Computed values

r²SCAN gives BiCuO2 (C2/m) a mean Bi Bader volume of 20.2 Å³, a mean Cu Bader volume of 20.6 Å³ and a mean O Bader volume of 14.0 Å³. r²SCAN gives Mg5TaIr6 (Immm) a mean Mg Bader volume of 4.8 Å³, a mean Ta Bader volume of 11.8 Å³ and a mean Ir Bader volume of 23.9 Å³. r²SCAN gives Pb(HF2)2 (Fddd) a mean Pb Bader volume of 20.6 Å³, a mean H Bader volume of 0.9 Å³ and a mean F Bader volume of 16.9 Å³. r2SCAN+U gives CuMnGaO4 (P4_122) a mean Cu Bader volume of 12.3 Å³, a mean Mn Bader volume of 7.0 Å³, a mean Ga Bader volume of 7.1 Å³ and a mean O Bader volume of 11.4 Å³. r²SCAN gives CaCoGa2 (Cmcm) a mean Ca Bader volume of 14.1 Å³, a mean Co Bader volume of 17.0 Å³ and a mean Ga Bader volume of 20.7 Å³. r²SCAN predicts that Sr2IrCu3Ge4 (P-4m2) has a mean Sr Bader volume of 17.6 Å³, a mean Ir Bader volume of 23.6 Å³, a mean Cu Bader volume of 15.7 Å³ and a mean Ge Bader volume of 19.9 Å³. r2SCAN+rVV10 gives C12H19NNiSi (P-1) a mean N Bader volume of 15.6 Å³, a mean H Bader volume of 7.2 Å³, a mean Ni Bader volume of 15.7 Å³, a mean Si Bader volume of 7.1 Å³ and a mean C Bader volume of 10.9 Å³. r2SCAN+U gives Co(VO)2(PO4)2·4H2O (P-1) a mean Co Bader volume of 9.1 Å³, a mean V Bader volume of 8.1 Å³, a mean H Bader volume of 1.7 Å³, a mean P Bader volume of 2.7 Å³ and a mean O Bader volume of 15.4 Å³. r²SCAN predicts that Y2ScPt3Si4 (P-4m2) has a mean Y Bader volume of 15.4 Å³, a mean Sc Bader volume of 10.6 Å³, a mean Pt Bader volume of 26.0 Å³ and a mean Si Bader volume of 15.2 Å³. r²SCAN gives strontium pyrovanadate (Sr2V2O7) (P-1) a mean Sr Bader volume of 16.7 Å³, a mean V Bader volume of 7.3 Å³ and a mean O Bader volume of 15.7 Å³. r²SCAN predicts that Ag2ZnScF7 (Imm2) has a mean Ag Bader volume of 20.1 Å³, a mean Zn Bader volume of 8.3 Å³, a mean Sc Bader volume of 8.1 Å³ and a mean F Bader volume of 13.9 Å³. r²SCAN predicts that Ni9GaB8 (Cmcm) has a mean Ni Bader volume of 9.6 Å³, a mean Ga Bader volume of 12.0 Å³ and a mean B Bader volume of 6.8 Å³. r²SCAN gives LaMnCoP2 (I-4m2) a mean La Bader volume of 21.4 Å³, a mean Mn Bader volume of 10.9 Å³, a mean Co Bader volume of 12.2 Å³ and a mean P Bader volume of 20.2 Å³. r2SCAN+rVV10 gives K2PbSnBr6 (R3) a mean K Bader volume of 22.4 Å³, a mean Pb Bader volume of 25.5 Å³, a mean Sn Bader volume of 23.6 Å³ and a mean Br Bader volume of 43.0 Å³. r²SCAN gives Sr3Mg3Sn8 (Immm) a mean Sr Bader volume of 21.5 Å³, a mean Mg Bader volume of 11.3 Å³ and a mean Sn Bader volume of 38.8 Å³. r²SCAN gives YSc2HfP4 (P2/m) a mean Y Bader volume of 14.1 Å³, a mean Sc Bader volume of 10.7 Å³, a mean Hf Bader volume of 13.7 Å³ and a mean P Bader volume of 26.6 Å³. r²SCAN predicts that HfAu5 (Cmmm) has a mean Hf Bader volume of 12.6 Å³ and a mean Au Bader volume of 19.1 Å³. r²SCAN predicts that CaCuScTeS2 (Cmcm) has a mean Ca Bader volume of 14.4 Å³, a mean Cu Bader volume of 13.4 Å³, a mean Sc Bader volume of 10.8 Å³, a mean Te Bader volume of 37.6 Å³ and a mean S Bader volume of 29.8 Å³. r2SCAN+rVV10 gives C10H16N2O7 (P1) a mean C Bader volume of 8.0 Å³, a mean H Bader volume of 4.2 Å³, a mean O Bader volume of 16.7 Å³ and a mean N Bader volume of 15.0 Å³. r²SCAN predicts that HoNiSb2 (P4/nmm) has a mean Ho Bader volume of 16.7 Å³, a mean Ni Bader volume of 14.3 Å³ and a mean Sb Bader volume of 28.2 Å³. r2SCAN+rVV10 gives Cs2NaYAt6 (Fm-3m) a mean Cs Bader volume of 45.8 Å³, a mean Na Bader volume of 9.6 Å³, a mean Y Bader volume of 16.3 Å³ and a mean At Bader volume of 60.2 Å³. r²SCAN gives CsCrP2S7 (C2) a mean Cs Bader volume of 39.2 Å³, a mean Cr Bader volume of 9.9 Å³, a mean P Bader volume of 10.3 Å³ and a mean S Bader volume of 30.4 Å³. r²SCAN gives SrAu2Zn9 (I4_1/amd) a mean Sr Bader volume of 18.8 Å³, a mean Au Bader volume of 22.5 Å³ and a mean Zn Bader volume of 15.2 Å³. r²SCAN predicts that Mn2P (P4/nmm) has a mean Mn Bader volume of 10.6 Å³ and a mean P Bader volume of 17.1 Å³. r2SCAN+rVV10 predicts that BaSn5Te7 (Cmcm) has a mean Ba Bader volume of 29.0 Å³, a mean Sn Bader volume of 24.7 Å³ and a mean Te Bader volume of 39.9 Å³. r²SCAN gives RuPdPt2 (P4/mmm) a mean Ru Bader volume of 12.8 Å³, a mean Pd Bader volume of 14.3 Å³ and a mean Pt Bader volume of 15.9 Å³. r²SCAN predicts that Ca3YB24 (Cmmm) has a mean Ca Bader volume of 13.0 Å³, a mean Y Bader volume of 15.2 Å³ and a mean B Bader volume of 9.4 Å³. r2SCAN+rVV10 predicts that SrMgSb2 (I4/mmm) has a mean Sr Bader volume of 20.8 Å³, a mean Mg Bader volume of 7.2 Å³ and a mean Sb Bader volume of 45.2 Å³. r²SCAN gives SrLaN4 (C2) a mean Sr Bader volume of 16.8 Å³, a mean La Bader volume of 19.8 Å³ and a mean N Bader volume of 13.3 Å³. r²SCAN predicts that Zr5Ge2Sb (I4/mcm) has a mean Zr Bader volume of 17.5 Å³, a mean Ge Bader volume of 23.1 Å³ and a mean Sb Bader volume of 31.1 Å³. r2SCAN+U predicts that Cu4Mg2V6O21 (P1) has a mean Cu Bader volume of 10.8 Å³, a mean Mg Bader volume of 5.0 Å³, a mean V Bader volume of 7.4 Å³ and a mean O Bader volume of 16.3 Å³. r²SCAN predicts that Zr2Rh5Sb (Pbam) has a mean Zr Bader volume of 12.1 Å³, a mean Rh Bader volume of 17.3 Å³ and a mean Sb Bader volume of 17.4 Å³.